| Compound | Case | Theory | Remark | Result |
|---|---|---|---|---|
| HfF₄ surface with (100) orientation | ligand transfer F* + SiCl2(CH3)2 → Cl* + SiFCl(CH3)2, which hands Cl to a top Hf atom (originally bonded to 6 F), 1.52 nm² supercell | HSE06-D3(BJ)//r2SCAN+rVV10 | not checked against measurements | adsorption energy before reaction (negative if bound) -0.90 eV; ΔE_rxn (separated reactants → separated products) -0.22 eV; final-state energy before desorption, relative to the separated reactants -0.88 eV; E_des(product) 0.65 eV |
| bare AlN(10-10) | etch step CH2F2(g) → CH2 (on 1 N) + 2 F (each on 1 Al) (CH2F2 breaking its C-F bond), 0.93 nm² cell | HSE06-D3(BJ)//r2SCAN+rVV10 | not checked against measurements | reactant adsorption energy (negative if bound) -0.87 eV; relative energy of the product (separated reactants = 0) -5.48 eV |
| Cl-covered Si(001)-2×1, strained by −3.0% in its plane | reaction SiH4(g) + Cl* → H* + SiH3Cl(g) (exchange with a surface group; the two bonds swap partners) at a surface Si atom, 2.22 nm² cell | RPBE//r2SCAN+rVV10 | not checked against measurements | adsorption energy before reaction (negative if bound) 0.11 eV; ΔE_rxn from the separated reactants to the separated products -0.27 eV; product-complex energy relative to the separated reactants (products adsorbed, not yet desorbed) 1.03 eV |
| α-quartz SiO2(0001) with 9.7 geminal silanols per nm² | etch step (*O)2SiF2 + HF(g) → (*O)SiF3 + *OH (HF breaking the Si-O back bond), 1.44 nm² cell | ωB97M-V//r2SCAN+rVV10 | not checked against measurements | adsorption energy before reaction (negative if bound) -0.64 eV; energy of reaction, separated reactants to product -0.11 eV; reaction energy ΔE = E(product) − E(separated reactants), most favorable site found -0.37 eV |
| otherwise H-covered Ge(110) | reaction SiH2I2(g) → SiH2I* + I* (dissociative adsorption) at two bonded surface atoms (bare Ge and bare Ge), 1.36 nm² cell | HSE06-D3(BJ)//r2SCAN+rVV10 with a ωB97M-V cluster correction | not checked against measurements | adsorption energy before reaction (negative if bound) -0.72 eV; product energy referenced to the separated reactants -2.36 eV |
| GaN(101̄0) with each surface Ga terminated by one F and each surface N by one H | etch step *NH + HCl(g) → Cl (on 1 Ga) + *NH-H (HCl splitting its H-Cl bond), cell area 0.99 nm² | HSE06-D3(BJ)//r2SCAN+rVV10 | not checked against measurements | reactant adsorption energy (negative if bound) -0.48 eV; relative energy of the product (separated reactants = 0) 0.95 eV |
| 4H-SiC(0001̄) with H on all other sites | reaction NH3(g) → NH2* + H* (dissociative adsorption) at two neighbouring top atoms (bare C and bare C), 0.98 nm² supercell | RPBE//r2SCAN+rVV10 | not checked against measurements | adsorption energy before reaction (negative if bound) -0.58 eV; product energy referenced to the separated reactants -2.47 eV |
| hydrogen-covered silicon (001) 2×1 surface | reaction Si2H6(g) + H* → Si2H5* + H2(g) (exchange with a surface group; the molecule's Si atom gives one of its own H atoms to the leaving group, and takes the surface's) at a surface Ge atom next to Ge, 2.36 nm² supercell | r2SCAN+rVV10 | not checked against measurements | adsorption energy before reaction (negative if bound) -0.34 eV; ΔE_rxn from the separated reactants to the separated products -0.44 eV; product-complex energy relative to the separated reactants (products adsorbed, not yet desorbed) -0.49 eV; energy required to desorb the gaseous product 0.05 eV |
| β-Si3N4(0001) with 6.0 NH2 and 6.0 NH per nm² | reaction Mo(CO)6 → Mo(CO)5* + CO (neutral ligand's displacement), 1.50 nm² cell | r2SCAN+rVV10 | not checked against measurements | adsorption energy before reaction (negative if bound) -0.42 eV; ΔE_rxn from the separated reactants to the separated products 0.32 eV; energy of the separated products relative to the separated reactants, at the best site found 0.08 eV; product-complex energy relative to the separated reactants (products adsorbed, not yet desorbed) 0.19 eV; energy required to desorb the gaseous product 0.12 eV |
| hydroxylated m-HfO₂(1̄11) with 2.3 terminal and 2.3 bridging OH groups per nm² | reaction O-H* + SiPh(OMe)3 → O-SiPh(OMe)2* + MeOH (first ligand exchange), 1.31 nm² supercell | rev-vdW-DF2//r2SCAN+rVV10 | not checked against measurements | adsorption energy before reaction (negative if bound) -1.89 eV; ΔE_rxn from the separated reactants to the separated products -1.71 eV; product-complex energy relative to the separated reactants (products adsorbed, not yet desorbed) -2.75 eV; energy required to desorb the gaseous product 1.04 eV |
| fluorinated rutile SnO2(110), with 9.3 F per nm² | ligand transfer F* + AlCl(CH3)2 → CH3* + AlFCl(CH3), which hands CH3 to a top Sn atom (originally bonded to 5 O and 1 F), 1.29 nm² cell | rev-vdW-DF2//r2SCAN+rVV10 | not checked against measurements; its electronic state is in doubt; sensitive to the slab's thickness | adsorption energy before reaction (negative if bound) -1.74 eV |
| clean InP(110) slab | reaction SiH4(g) → SiH3* + H* (dissociative adsorption; SiH3 goes to the P atom and H to the In atom) at two top atoms that surface each other across a trough (bare In and bare P), cell area 1.47 nm² | rev-vdW-DF2//r2SCAN+rVV10 | not checked against measurements | reactant adsorption energy (negative if bound) -0.32 eV; final-state energy referenced to the separated reactants -0.27 eV |